Calculated properties

[rev-vdW-DF2 on r2SCAN+rVV10 geometries] Hf2Si2O5N2 (amorphous), reaction Hf-O + H2 → Hf-H + H-O of one molecule with one Hf-O bond, at one 2.11 Å bond picked for a low product, with the attacked Hf bonded to 4 O and 2 N, and the leaving O to 3 Hf at angles of 91° and 122° to the bond (remark: barely checked against measurements; a learned potential made the glass; probably about 0.2 eV too low, to judge by coupled cluster on molecules; the search is unsure in glasses with a metal): saddle-point energy (isolated molecule + pristine glass taken as zero) = 1.43 eV, activation energy relative to the molecule's lowest-energy state next to the bond = 0.52 eV
[r2SCAN+rVV10] α-cristobalite SiO2(101) with a single-silanol surface concentration of 4.9 × 10¹⁴ cm⁻², reaction O-H* + BCl3 + H2O → O-BCl2* + HCl + H2O (first ligand exchange), simulation cell of area 1.63 nm² (remark: this method missed its lab check on barriers): E_a, measured from an intermediate = 0.52 eV, transition-state energy relative to the separated reactants = -1.46 eV, backward barrier from an intermediate = 0.49 eV, largest energy rise from any state to any later state along the reaction coordinate, including product desorption = 1.36 eV
[r2SCAN] amorphous InGaZnO_x (In/Ga/Zn molar ratio 3/1/2), O atom (bonded to 1 In, 1 Ga and 1 Zn; 3.14 Å from the defect) at an O vacancy holding one H (charge -1; as H on metal; the missing O was bonded to 1 In and 2 Zn; nearest metals Zn at 1.8 Å, In at 1.9 Å, Zn at 1.9 Å, In at 3.1 Å and Ga at 3.5 Å) (remark: not checked against measurements; a learned potential made the glass; it may ionize in a larger cell; metals trap two of the electrons, and in HSE06 such forms are almost never as stable as charge +1; without the cell's charged background, about 0.2 eV higher per unit of positive charge; with the core hole its sign may differ): O 1s XPS binding energy shift (initial-state approximation) referenced to the mean of all O sites in the defect-free film = -0.18 eV, O 1s binding energy shift in the initial-state approximation, relative to the same atom without the defect = 0.05 eV
[G0W0@ωB97X-D3(BJ)//ωB97X-D3(BJ)] gaseous BF2(OH), name: difluoro(hydroxy)borane (remark: not checked against measurements): E_B of occupied level 9 (numbered from the HOMO, degenerate levels grouped) = 20.9 eV, E_B of occupied level 10 (numbered from the HOMO, degenerate levels grouped) = 33.5 eV, E_B of occupied level 11 (numbered from the HOMO, degenerate levels grouped) = 38.1 eV, E_B of occupied level 12 (numbered from the HOMO, degenerate levels grouped) = 38.9 eV
[PBEsol] bare (-111) surface of monoclinic HfO2, band of the Hf-O stretch of O bonded to Hf and Mo (mixed with the Mo-O stretch of O bonded to three Hf and Mo; Hf-O stretch of O bonded to two Hf and Mo; one mode per cell) at the reacting site after the step MoO2Cl2 → MoO2Cl* + Cl*, simulation cell of 1.3 nm² (remark: such values missed their lab check in r2SCAN+rVV10; the product may have lower forms): harmonic normal-mode frequency = 476 cm^-1
[optB86b-vdW on r2SCAN geometries] trigonal diniobium nitride in P-31m, scandium diffusion by exchange with a vacancy, Nb-substitutional, in a pair with V_Nb, rich limits at Δμ_i = 0 or zero vacancy formation energy, whichever is reached first, without other compounds (remark: the same calculation in r2SCAN missed its lab check; diffusion in real samples may be far faster): activation energy of diffusion with equilibrium vacancies, Nb-rich = 6.24 eV, activation energy of diffusion with equilibrium vacancies, N-rich = 4.67 eV
[HSE06 on r2SCAN geometries] gallium zinc oxide (amorphous, 1 Ga per 1 Zn), O atom (bonded to 4 Zn; 2.82 Å from the defect) at an O vacancy holding one H (charge -1; as H on metal; the missing O was bonded to 2 Ga and 2 Zn; nearest metals Ga at 1.7 Å, Zn at 2.1 Å, Ga at 2.3 Å, Zn at 2.4 Å and Zn at 2.8 Å) (remark: such values missed their lab check; a learned potential made the glass; it may ionize in a larger cell; metals trap two of the electrons): electric quadrupole coupling constant C_Q of the O-17 nucleus = -0.84 MHz
[ωB97X-D3(BJ)] the gas-phase protolysis Ru(CH2CHCH2)2(cod) + HCOOH → Ru(CH2CHCH2)(HCOO)(cod) + CH3CHCH2, cod: 1,5-cyclooctadiene: S(products) − S(reactants) at 298 K and 1 bar = 29.1 J/(mol K), vibrational zero-point term in Δ_rH = -5.1 kJ mol⁻¹